Computed values

Formula, Space group, System, Method, Atomic volume [Å^3/atom]
MgHg2Zn3Te6, "P3m1, trigonal", -1.2% uniaxial strain along [0001], BLYP+U, 34.6